Calculated properties

RuTe2, (010) film, about 13 Å thick | PBEsol | a-axis length 4.016 angstrom | b 5.266 angstrom | ⟨dNN⟩ 2.575 angstrom | separation of the outermost nuclei along the surface normal 11.34 angstrom
tetragonal strontium hafnate(100) surface, thickness t = 5.7 Å | vdW-DF-C09 | electron affinity 1.23 eV
Ge4Se3S, sheet | PET-OMAD-S (machine-learned potential) | formation energy per atom -0.19 eV atom⁻¹
Co [Fm-3m], (001) surface, 8.8 Å film | PBEsol | total magnetic moment per atom 1.69 μ_B/atom
CdHgS2 [P-4m2], Zn substituting for Cd, 1 in 8 | revPBE+D3(BJ) (remark: doubtful: it includes the strain energy of another functional's geometry) | substitution energy -0.33 eV
SnGe3Si8 [No. 156], Sb_Si defect (site 5 of 8), 1 of 24 replaced | PBEsol | substitution energy 0.78 eV
Cs2SnI6 [Fm-3m], (111) surface, 7.0 Å film | HSE06@PBE | computed minimum direct band gap 1.460 eV
rhombohedral germanium telluride(11-20) surface, thickness t = 10.4 Å | PW91 | E_surf 0.30 J m-2
Ge4SSeTe2 [No. 6] | LDA (remark: doubtful: the gap is so narrow that the bands may be inverted) | hole eff. mass (directional harmonic avg.) 0.282 mₑ
ZrTaN2(010) surface [No. 12], thickness t = 6.1 Å | PBEsol | computed band-gap energy 0.00 eV
YNbO4 [P2/c], Ti substituting for Y, 1 in 4 | PBEsol (remark: doubtful: differences from other cells or methods may come from unequal k-meshes, smearings or other settings) | largest on-site spin moment 0.527 μB
LiScBiNbO6 [Pm] | PBE (remark: doubtful: it includes the strain energy of another functional's geometry) | formation energy per atom -2.39 eV atom⁻¹
Bi4Sb2Te9, two-dimensional crystal | LDA | electron affinity 4.64 eV
rh-indium oxide(0001) surface, thickness t = 9.7 Å | HSE06@PBE | ionization potential 7.48 eV [measured: In2O3 (Ia-3): ionisation energy 8.15 eV]
LaCuOS (lanthanum copper oxysulfide) [No. 129], (100) slab, thickness t = 3.9 Å | LDA | computed minimum direct band gap 1.288 eV [measured: bulk LaCuOS (ZrCuSiAs type, P4/nmm): band gap 3.1 eV]
WMoS2Se2 [No. 187], Cr_Mo defect, 1 of 4 replaced | LDA (remark: doubtful: it includes the strain energy of another functional's geometry) | substitution energy 0.96 eV